Simulation summary

Within r²SCAN+rVV10, C20H16Br2Fe2 [P21/c, #14] is found to have a Fe 3d orbital occupancy per atom of 6.7, a barycentre of the filled part of the Fe 3d band referenced to the valence band edge E_v of -0.71 eV, a C 2p orbital occupancy per atom of 3.1, a H 1s orbital occupancy per atom of 0.7, a barycentre of the filled part of the H 1s band referenced to the valence band edge E_v of -7.12 eV and a Br 4p orbital occupancy per atom of 5.1.